First-principles data

A (010)-oriented surface of Pt2PdAl (Fmmm) (top layer a half layer of Pt, then Pt) was studied in r²SCAN, where its γ_surf equals 2.06 J/m2.

A (101)-oriented surface of YAgTe2 (P-421m) (top layer Te, then AgTe) was studied in r2SCAN+rVV10, where its γ_surf equals 0.62 J/m2.

Within r²SCAN, the (001) surface of NiRhAs (P4/nmm) (ending in Rh over As) is found to have a γ_surf of 1.58 J/m2.

A (001)-oriented surface of K2MnP2S6 (P21/c) (top layer 2 S, then P) was studied in r2SCAN+rVV10, where its γ_surf equals 0.25 J/m2.

Within r²SCAN, a (0001)-oriented surface of Ba3Co(CN)3 (P63/m) (top layer Ba3Co(CN)3, then Ba3Co(CN)3) is found to have a γ_surf of 0.60 J/m2.

Within r²SCAN, a (110)-oriented surface of Pd5Ge (C2/m) (top layer Pd, then Pd and Ge) is found to have a γ_surf of 1.42 J/m2.

Within r²SCAN, a (111)-oriented surface of C15 TiCr2 (top layer a half layer of Cr, then Ti) is found to have a γ_surf of 3.41 J/m2.

Within r2SCAN+rVV10, the (10-11) surface of AgSbTe2 (R-3m) (ending in half a plane of Sb over Te) is found to have a γ_surf of 0.49 J/m2.

Within r²SCAN, a (100)-oriented surface of marcasite-type copper diselenide (top layer Se, then Cu) is found to have a γ_surf of 0.47 J/m2.

A (001)-oriented surface of Li2AuSn2 (I41/amd) (top layer a half layer of Au, then LiSn) was studied in r²SCAN, where its γ_surf equals 0.73 J/m2.

Within r²SCAN, the (110) surface of Tm2NiSn6 (Cmmm) (ending in Sn over Tm) is found to have a γ_surf of 0.94 J/m2.

A (11-20)-oriented surface of 3R-copper indium oxide (top layer CuInO2, then CuInO2) was studied in r²SCAN, where its γ_surf equals 1.08 J/m2.

Within r2SCAN+rVV10, a (10-113)-oriented surface of Bi10Te3 (R-3m) (top layer Bi10Te3, then Bi10Te3) is found to have a γ_surf of 0.46 J/m2.

Within r²SCAN, the (111) surface of ScMnRh2 (P4/mmm) (ending in ScMnRh2 over ScMnRh2) is found to have a γ_surf of 1.95 J/m2.

A (101)-oriented surface of LaFe2Si2 (I4/mmm) (top layer a half layer of La, then Fe) was studied in r²SCAN, where its γ_surf equals 1.69 J/m2.

Within r²SCAN, a (100)-oriented surface of MnFeGa (Pnma) (top layer Mn, then Fe) is found to have a γ_surf of 1.67 J/m2.